Simulation summary

According to revPBE+D3(BJ), the (001) surface of CsGaS2-mC16 (space group C2/c) (11.0 Å film) has an ionisation energy of 5.2 eV.

When AgCl (Fm-3m) is measured, the ionisation energy is 6 eV (photoemission threshold). According to PBE0@PBE, a (001)-oriented surface of rock-salt AgCl (space group Fm-3m) (5.4-Å-thick slab) has an ionisation energy of 7.2 eV.